First-principles data

We ran binary-encounter-Bethe (BEB) theory on Hartree-Fock orbitals with an ωB97M-V threshold on gaseous GeH2(iBu) (name: dihydrido(isobutyl)germanium) (remark: not checked against measurements) and found that its maximum total electron-impact ionization cross section is 15.0 Å² and its electron energy at the ionization cross section maximum is 69 eV. We ran LAK on r2SCAN geometries on an O atom (bonded to 1 In and 2 Zn; 2.18 Å from the defect) at an O vacancy (charge +2; the missing O was bonded to 1 In, 1 Ga and 2 Zn; nearest metals Zn at 1.9 Å, In at 2.4 Å, Zn at 2.8 Å, Ga at 2.8 Å and Ga at 3.6 Å) in a-In–Ga–Zn–O with cation ratio In:Ga:Zn = 2:1:1 (remark: such values missed their lab check; a learned potential made the glass; includes a lasting rearrangement of the glass) and found that its ¹⁷O quadrupolar coupling constant C_Q is 5.83 MHz. When a Zn atom (bonded to 5 O; 3.53 Å from the defect) at an O vacancy (charge 0; the missing O was bonded to 2 Ga and 1 Zn; nearest metals Ga at 1.5 Å, Ga at 1.8 Å, Zn at 2.7 Å, Ga at 3.4 Å and Zn at 3.5 Å) in amorphous In-Ga-Zn oxide (In:Ga:Zn = 1:3:2) is calculated with DFT-r2SCAN (remark: such values missed their lab check; a learned potential made the glass), the electric quadrupole interaction constant C_Q(⁶⁷Zn) is -8.9 MHz and the η (EFG) is 0.15. We ran DFT-PBEsol on HfO2 in the polar orthorhombic Pca2_1 structure with Zr replacing 50% of the cations, the dopants filling adjacent (001) cation planes of the polar phase in turn (no external stress, supercell composition Hf16Zr16O64) (remark: not checked against measurements) and found that its Hill average of the bulk modulus, KH is 215 GPa and its isotropic aggregate shear modulus, (GV + GR)/2 is 109 GPa. We ran LAK + Boltzmann transport with a constant relaxation time on the Li-Ag-Al compound LiAg2Al (Fm-3m) (after r2SCAN structural relaxation) (remark: the same calculation in r2SCAN missed its lab check on Hall coefficients for a constant mean free path) and found that its ordinary Hall coefficient for ωcτ ≪ 1 at 295 K (RH < 0 for electrons) is 0.452 ×10⁻¹⁰ m³/C. We ran PBE0-D3(BJ)//ωB97X-D3(BJ) on gaseous PH2(tBu) (name: (tert-butyl)phosphine) (remark: not checked against measurements) and found that its adiabatic IP is 8.39 eV. We ran RPBE//rev-vdW-DF2 on *Al(CH3CH(CH2)CH3)2Cl → *Al(CH3CH(CH2)CH3)2 + *Cl on RhAl(110) (Al/Rh termination) (remark: this method puts whole depositions too far uphill; an adsorbate has partly split) and found that its reaction energy at infinite separation of the adsorbed species is -0.08 eV. We ran r2SCAN+rVV10 on the reaction O-H* + MoCl5 → O-MoCl4* + HCl at a full inhibitor layer of ethanol (bound by EtOH + OH* → C2H5O* + H2O; 5.9 per nm²), less one molecule per cell, on amorphous HfO2 with 6.7 OH per nm² (1.19 nm² cell) (remark: not checked against measurements; from a constrained structure, not a true saddle; one patch of a glass that a learned potential made) and found that its ΔETS (vs. separated reactants) is -0.36 eV and its shift of the transition-state energy by the inhibitor, inhibited less uninhibited surface, each at its best site is 1.58 eV. We ran PBE0-D3(BJ)//ωB97X-D3(BJ) on the TaI + O channel of gas-phase TaOI dissociation (remark: not checked against measurements; a ground state's spin is unsure) and found that its D_0 is 8.12 eV. When dissociation of adsorbed TaH2 into TaH* and H* on Si-terminated TaSi2(10-12) is calculated with RPBE//rev-vdW-DF2 (remark: the surface itself rearranges), the activation energy from the adsorbed reactant is 0.53 eV. We ran HSE06 on r2SCAN geometries on an O atom (bonded to 2 In, 1 Ga and 1 Zn; 2.44 Å from the defect) at interstitial H (charge -1; as H on metal; nearest metals Ga at 1.7 Å, Zn at 1.8 Å, Zn at 2.6 Å, In at 3.0 Å and Ga at 3.1 Å) in a-InGaZnO4 obtained at a quenching rate of 270 K ps⁻¹ (remark: such values missed their lab check; a learned potential made the glass; usually not the lowest form at this charge) and found that its ¹⁷O quadrupolar coupling constant C_Q is 1.88 MHz. When wurtzite-type GaN (biaxially strained (+3%) (0001) film, coherent polarization reversal through the layered hexagonal phase) is calculated with RPA@r2SCAN on r2SCAN+rVV10 geometries (remark: not checked against measurements), the polarisation switching barrier is 447.3 meV per formula unit.